Computed values

| Compound | Symmetry | System | Method | Result |
|---|---|---|---|---|
| CsCl-type VMn | - | (111) slab, top layer a half layer of Mn, then V | r2SCAN | perpendicular relaxation of the outermost manganese atoms away from the slab's central plane -0.09 Å |
| SnBrCl | Pnma, no. 62 | (001) slab, top layer Br, then Sn | r²SCAN+rVV10 | perpendicular relaxation of the outermost bromine atoms away from the slab's central plane 0.10 Å |
| Mn<sub>2</sub>Au | I4/mmm, no. 139 | (001) slab, top layer Mn, then Au | r2SCAN | perpendicular relaxation of the outermost manganese atoms away from the slab's central plane -0.08 Å |
| BaMn2As2 | I4/mmm | (103) surface, ending in Mn over As | r2SCAN | perpendicular relaxation of the outermost manganese atoms away from the slab's central plane -0.19 Å |
| ScPtP | Pnma | (210) surface, ending in P over Sc | r2SCAN | perpendicular relaxation of the outermost phosphorus atoms away from the slab's central plane 0.07 Å |
| L12 Fe<sub>3</sub>Pt | - | (110) slab, top layer a half layer of Fe, then FePt | r2SCAN | perpendicular relaxation of the outermost iron atoms away from the slab's central plane -0.31 Å |
| Ca<sub>2</sub>SnS<sub>4</sub> | Pnma, no. 62 | (010) slab, top layer a half layer of Ca, then S | r²SCAN+rVV10 | perpendicular relaxation of the outermost calcium atoms away from the slab's central plane -0.58 Å |
| BaPd2As2 | P4/mmm | (101) surface, ending in half a plane of Pd over As | r2SCAN | perpendicular relaxation of the outermost palladium atoms away from the slab's central plane -0.23 Å |
| rock-salt MgS | Fm-3m | (110) surface, ending in MgS over MgS | r2SCAN | perpendicular relaxation of the outermost magnesium atoms away from the slab's central plane -0.25 Å; perpendicular relaxation of the outermost sulfur atoms away from the slab's central plane 0.06 Å |
| W<sub>2</sub>Rh<sub>3</sub>Zn | P4/mmm, no. 123 | (101) slab, top layer WRh, then RhZn | r2SCAN | perpendicular relaxation of the outermost tungsten atoms away from the slab's central plane -0.18 Å; perpendicular relaxation of the outermost rhodium atoms away from the slab's central plane -0.09 Å |
| La<sub>3</sub>MoO<sub>6</sub> | R-3, no. 148 | (10-11) slab, top layer a half layer of Mo, then O | r²SCAN+U | perpendicular relaxation of the outermost molybdenum atoms away from the slab's central plane -0.41 Å |
| HfFeRhGa | F-43m, no. 216 | (110) slab, top layer HfFeRhGa, then HfFeRhGa | r2SCAN | perpendicular relaxation of the outermost hafnium atoms away from the slab's central plane 0.03 Å; perpendicular relaxation of the outermost iron atoms away from the slab's central plane 0.05 Å; perpendicular relaxation of the outermost rhodium atoms away from the slab's central plane -0.06 Å; perpendicular relaxation of the outermost gallium atoms away from the slab's central plane 0.05 Å |